{"formula": "amorphous In-Zn oxide (In:Zn = 1:3)", "case": "Zn atom (bonded to 5 O; 3.00 Å from the defect) at an O vacancy holding one H (charge +1; as H on metal; the missing O was bonded to 1 In and 3 Zn; nearest metals In at 1.8 Å, Zn at 2.1 Å, Zn at 2.2 Å, Zn at 2.2 Å and In at 3.3 Å)", "xc": "r2SCAN", "remark": "not checked against measurements; a learned potential made the glass; without the cell's charged background, about 0.2 eV higher per unit of positive charge; with the core hole its sign may differ", "ΔE_B(Zn 1s, initial state) with respect to the pristine-film Zn average [eV]": -0.12, "initial-state chemical shift of the Zn 1s XPS binding energy from the same atom's defect-free value [eV]": 0.02}
{"formula": "amorphous Ga-Zn oxide (Ga:Zn = 1:5)", "case": "Zn atom (bonded to 4 O; 3.04 Å from the defect) at interstitial H (charge -1; as H on metal; nearest metals Zn at 1.7 Å, Zn at 2.0 Å, Zn at 2.4 Å, Zn at 2.5 Å and Zn at 2.9 Å)", "xc": "r2SCAN", "remark": "not checked against measurements; a learned potential made the glass; usually not the lowest form at this charge; without the cell's charged background, about 0.2 eV higher per unit of positive charge; with the core hole its sign may differ", "ΔE_B(Zn 1s, initial state) with respect to the pristine-film Zn average [eV]": -0.20, "initial-state chemical shift of the Zn 1s XPS binding energy from the same atom's defect-free value [eV]": 0.02}
{"formula": "amorphous ternary oxide containing gallium and zinc in a mole ratio of 1 to 2", "case": "Zn atom (bonded to 4 O; 2.96 Å from the defect) at an O vacancy holding one H (charge -1; as H on metal; the missing O was bonded to 1 Ga and 3 Zn; nearest metals Zn at 1.3 Å, Ga at 1.7 Å, Zn at 2.0 Å, Zn at 2.1 Å and Zn at 3.2 Å)", "xc": "r2SCAN", "remark": "not checked against measurements; a learned potential made the glass; it may ionize in a larger cell; metals trap two of the electrons, and in HSE06 such forms are almost never as stable as charge +1; without the cell's charged background, about 0.2 eV higher per unit of positive charge; with the core hole its sign may differ", "ΔE_B(Zn 1s, initial state) with respect to the pristine-film Zn average [eV]": -0.27, "initial-state chemical shift of the Zn 1s XPS binding energy from the same atom's defect-free value [eV]": -0.02}
{"formula": "amorphous In-Ga-Zn oxide (In:Ga:Zn = 1:3:6)", "case": "Zn atom (bonded to 5 O; 3.84 Å from the defect) at an O vacancy with one H 2.3 Å away (charge -1; as H on metal; the missing O was bonded to 1 Ga and 3 Zn; the metals nearest to the vacant site are Ga at 1.5 Å, Zn at 1.7 Å, Zn at 1.7 Å, Zn at 2.6 Å and In at 3.4 Å)", "xc": "r2SCAN", "remark": "not checked against measurements; a learned potential made the glass; metals trap two of the electrons, and in HSE06 such forms are almost never as stable as charge +1; without the cell's charged background, about 0.2 eV higher per unit of positive charge; with the core hole its sign may differ", "ΔE_B(Zn 1s, initial state) with respect to the pristine-film Zn average [eV]": -0.19, "initial-state chemical shift of the Zn 1s XPS binding energy from the same atom's defect-free value [eV]": -0.06}
{"formula": "amorphous In-Zn oxide (In:Zn = 1:1)", "case": "Zn atom (neighbours O at 1.93, 1.97 and 2.06 Å; H at 1.70 Å; nearest metal Zn at 2.79 Å; 1.7 Å from the defect) at an O vacancy holding two H (charge +2; as one H on metal and a hydroxyl; the missing O was bonded to 2 In and 2 Zn; nearest metals Zn at 1.9 Å, In at 2.1 Å, Zn at 2.6 Å, In at 3.0 Å and In at 3.6 Å)", "xc": "r2SCAN", "remark": "not checked against measurements; a learned potential made the glass; without the cell's charged background, about 0.2 eV higher per unit of positive charge; with the core hole its sign may differ", "ΔE_B(Zn 1s, initial state) with respect to the pristine-film Zn average [eV]": 0.56, "initial-state chemical shift of the Zn 1s XPS binding energy from the same atom's defect-free value [eV]": 0.54}
{"formula": "amorphous ternary oxide containing indium and zinc in a mole ratio of 1 to 2", "case": "Zn atom (with a share of the trapped electrons; neighbours O at 1.91 and 1.98 Å; nearest metal Zn at 2.46 Å; 1.92 Å from the defect) at an O vacancy holding one H (charge -1; as H on metal; the missing O was bonded to 5 Zn; nearest metals Zn at 1.8 Å, Zn at 1.9 Å, Zn at 2.1 Å, Zn at 2.2 Å and Zn at 2.3 Å)", "xc": "r2SCAN", "remark": "not checked against measurements; a learned potential made the glass; it may ionize in a larger cell; metals trap two of the electrons, and in HSE06 such forms are almost never as stable as charge +1; without the cell's charged background, about 0.2 eV higher per unit of positive charge; with the core hole its sign may differ", "ΔE_B(Zn 1s, initial state) with respect to the pristine-film Zn average [eV]": 0.92, "initial-state chemical shift of the Zn 1s XPS binding energy from the same atom's defect-free value [eV]": 0.16}